DFT results

compound  space group  case  functional  remark  result
C₃V₄  No. 65  -  r2SCAN  -  minimum over directions of the r2SCAN phonon-limited resistivity ρ at room temperature 20.30 μΩ cm
Fe₁₃Mn₃ (101) surface  No. 38  -  r2SCAN  -  E_surf 2.38 J/m^2
CuTe₂Y  No. 156  -  r2SCAN+rVV10  -  total magnetic moment per atom 0.00 μB/atom
CuORb  No. 139  -  r2SCAN+rVV10  -  shear modulus G 13 GPa; elastic modulus 34 GPa
Li₅Mn₂NiO₈  No. 12  -  r2SCAN+U  the magnetic order is undecided  total magnetic moment per atom 0.44 μB/atom
ordered ZrSe₁.₅S₁.₅  No. 6  -  r2SCAN+rVV10  -  min ω_opt(Γ) 71 1/cm; highest zone-centre phonon wavenumber with the longitudinal-optical (LO) correction 530 1/cm; mean infrared-active phonon frequency 201 1/cm
CrKO₇V₂  No. 13  -  Boltzmann equation in r2SCAN+U  without scattering by spins  lattice thermal conductivity anisotropy κ_max/κ_min at room temperature (r2SCAN+U, BTE) 5.10; minimum over directions of the lattice thermal conductivity κ_l at room temperature from Boltzmann transport using r2SCAN with a Hubbard U correction 1.17 W/(m K); average lattice thermal conductivity at room temperature from the Boltzmann transport equation with r2SCAN+U 3.94 W/(m K); average lattice thermal conductivity at room temperature for a grain size of 20 nm (r2SCAN+U) 2.28 W/(m K)
CaFLiO₆Ta₂ (101) surface  No. 74  -  r2SCAN  may be polar  E_surf 1.24 J/m^2
double perovskite CaO₆Sr₂U  -  -  HSE06  -  calculated minimum direct energy gap 4.17 eV
chalcopyrite CuGaTe₂  No. 122  temperature: 600, bands: hse06, carriers: holes, doping: 19  r2SCAN's bands fitted to HSE06's (with spin-orbit coupling)  -  band gap used in the calculation (HSE06 with spin-orbit coupling) 1.13 eV
pyrite-type Se₂Zn  -  -  r2SCAN  -  crystallographic density D_x 5.91 g/cm3; E_hull (compound itself excluded from the hull) 136 meV atom⁻¹; cohesive energy E_c 2.61 eV atom⁻¹
Fe₇Ni  No. 229  -  r2SCAN  -  shear modulus G 92 GPa; elastic modulus 238 GPa
KLaNaO₅Ta  No. 129  -  DD-RSH-CAM with spin-orbit coupling  -  calculated minimum direct energy gap less the fundamental gap with the dielectric-dependent range-separated hybrid DD-RSH-CAM 0.07 eV
Al2BiAs  I-42d  -  r2SCAN+rVV10  -  crystallographic density D_x 5.23 g/cm3; cohesive energy E_c 3.53 eV atom⁻¹
Nb3MoSe8  Pm  -  optB86b-vdW  -  crystallographic density D_x 6.52 g/cm3; E_hull (compound itself excluded from the hull) 9 meV atom⁻¹; DOS at the Fermi level 0.75 per eV per atom
STm  No. 225  -  r2SCAN with the coupling to phonons  -  r2SCAN electronic specific heat coefficient γ, including any spin-orbit correction 3.40 mJ/(mol K²)
MgAg2Hg  I-4m2  -  r2SCAN  -  crystallographic density D_x 9.90 g/cm3; E_hull (compound itself excluded from the hull) 4 meV atom⁻¹; cohesive energy E_c 2.10 eV atom⁻¹; DOS at the Fermi level 0.28 per eV per atom
KLiO₂Zn  No. 12  -  strained cells' levels (r2SCAN, without spin-orbit coupling)  -  electron deformation potential 3.6 eV
C₃NZr₄ (011̄8) surface  No. 166  -  r2SCAN  -  work function 3.27 eV
Fe₇Mn₆ (101̄1) surface  No. 166  -  r2SCAN  -  work function 4.01 eV
half-Heusler RhSnTa  -  -  r2SCAN's bands fitted to HSE06's (with spin-orbit coupling)  -  band gap used in the calculation (HSE06 with spin-orbit coupling) 1.45 eV
Hf₈N₅  No. 115  -  r2SCAN  -  formation energy -1.50 eV atom⁻¹
Nd4AsTe3  Cmmm  -  r2SCAN+rVV10  -  crystallographic density D_x 7.01 g/cm3; E_hull (compound itself excluded from the hull) 5 meV atom⁻¹; DOS at the Fermi level 0.43 per eV per atom
Ga₂GeTe  No. 122  -  r2SCAN+rVV10  -  crystallographic density D_x 5.38 g/cm3; E_hull (compound itself excluded from the hull) -15 meV atom⁻¹; cohesive energy E_c 3.37 eV atom⁻¹
AuGaSeTe  No. 9  -  HSE06  -  calculated minimum direct energy gap 1.98 eV
GeHf  No. 63  -  r2SCAN  -  crystallographic density D_x 11.51 g/cm3; E_hull (compound itself excluded from the hull) 23 meV atom⁻¹; cohesive energy E_c 5.79 eV atom⁻¹; DOS at the Fermi level 0.30 per eV per atom
Fe₂Zn (202̄1) surface  No. 164  -  r2SCAN+rVV10  -  E_surf 2.24 J/m^2
OSeZn₂  No. 122  -  AMSET without the carriers' screening of phonons (r2SCAN's bands fitted to HSE06's, with spin-orbit coupling)  -  hole mobility at 900 K (AMSET) 1 cm² V⁻¹ s⁻¹; (S²σ)_max for hole doping (AMSET, T = 900 K) 7.4 μW/(cm K²); S (AMSET, p = 10¹⁹ cm⁻³, T = 900 K) 608 uV/K; ZT_max (p-type, T = 900 K, κ_ph assumed) 0.55; hole mobility μ_h at 900 K along the second-highest-mobility axis (AMSET) 1 cm² V⁻¹ s⁻¹; hole POP scattering rate at 900 K (undoped crystal) 504.9 per ps
GaNi₆Ti  No. 123  -  PBEsol  -  total magnetic moment per atom 0.00 μB/atom
Cu2MgSiSe3S  Cm  -  HSE06  -  volume 21.4 Å3/atom
Ga2Si4O11  P1  -  r2SCAN+rVV10  -  κ_ph,a (300 K, r2SCAN BTE) 8.78 W/(m K); BTE-calculated b-direction phonon thermal conductivity κ_ph at room temperature in r2SCAN 8.49 W/(m K); lattice thermal conductivity along [001] at room temperature obtained by solving the BTE with r2SCAN force constants 1.55 W/(m K); phonon MFP at 50% of cumulative κ_L at room temperature from the Boltzmann transport equation with r2SCAN 14.2 nm; isotropic average of the lattice thermal conductivity tensor at room temperature without isotopic disorder (phonon Boltzmann equation, r2SCAN meta-GGA) 6.53 W/(m K); four-phonon (4ph) share of scattering among the phonons responsible for heat transport at room temperature from the Peierls–Boltzmann equation in r2SCAN 18.0 %
InPdSn₂ (221) surface  No. 123  -  r2SCAN+rVV10  perhaps lowered by a distortion  E_surf 0.17 J/m^2